Simulation summary

formula & symmetry & case & method & remark & result \\
\hline
Sn$_{4}$Ir$_{6}$La & P$\bar{6}$m2 & neutral Ar interstitial, 33 atoms/cell & DFT-r2SCAN & - & electronic DOS in a window of about ±0.4 eV centered on the Fermi energy 0.466 states/eV per atom \\
MoWSi$_{2}$ & P4mm & Ta replacing Mo, 1/8 substitution & DFT (LDA) & - & electronic DOS in a window of about ±0.4 eV centered on the Fermi energy 0.333 states/eV per atom \\
Pt2Si3 & P63/mmc & Pb substituting for Pt, 6.25% Pb & DFT (LDA) & - & electronic DOS in a window of about ±0.4 eV centered on the Fermi energy 0.285 states/eV per atom \\
Ti6Ir7Al16 & Fm-3m & - & MS-PBEl & - & electronic DOS in a window of about ±0.4 eV centered on the Fermi energy 0.537 states/eV per atom \\
CuAuNiCoN & Pmmm & - & DFT (LDA) & - & electronic DOS in a window of about ±0.4 eV centered on the Fermi energy 0.830 states/eV per atom; electron spin polarization in an energy window around E$_{F}$ -37.09 %; largest atomic spin magnetic moment 1.019 Bohr magnetons \\
Mo3Rh & Pm-3n & - & OFR2 & - & electronic DOS in a window of about ±0.4 eV centered on the Fermi energy 1.158 states/eV per atom \\
AlB$_{3}$P$_{2}$As$_{2}$ & P3m1 & Se replacing P (site 1 of 2), 1/8 substitution & DFT-PBEsol & - & electronic DOS in a window of about ±0.4 eV centered on the Fermi energy 0.230 states/eV per atom \\
CoTl2GeO6 & R3 & - & DFT-PBEsol & - & electronic DOS in a window of about ±0.4 eV centered on the Fermi energy 0.351 states/eV per atom; electron spin polarization in an energy window around E$_{F}$ -84.25 %; largest atomic spin magnetic moment 2.576 Bohr magnetons \\
Al$_{5}$Co$_{2}$ & P6$_{3}$/mmc & Ru replacing Al (next to 6 Al and 6 Co), 1/20 substitution & DFT-r2SCAN & - & electronic DOS in a window of about ±0.4 eV centered on the Fermi energy 0.457 states/eV per atom \\
Ni$_{3}$CuSr$_{2}$Sb$_{4}$ & P$\bar{4}$m2 & - & DFT-r2SCAN & - & electronic DOS in a window of about ±0.4 eV centered on the Fermi energy 0.486 states/eV per atom \\
LaY4Se5 & R-3m & neutral Y vacancy (site 1 of 2), 30-atom cell & DFT-r2SCAN & - & electronic DOS in a window of about ±0.4 eV centered on the Fermi energy 0.443 states/eV per atom \\
AgPt$_{3}$ & C2/m & neutral O interstitial, 36 atoms/cell & DFT-PBEsol & doubtful: it relaxed to a cell whose proportions differ from the given one's by over 8% & electronic DOS in a window of about ±0.4 eV centered on the Fermi energy 1.027 states/eV per atom \\